Computed values

According to DFT-r2SCAN, the (30-31) facet of Ni6TaZr (P-6m2, hexagonal) (no spin) has a specific surface energy of 2.5 J/m². At the r²SCAN+rVV10 level, the (100) surface of Be2Ge2AsP3 (C2) shows a specific surface energy of 1.3 J/m².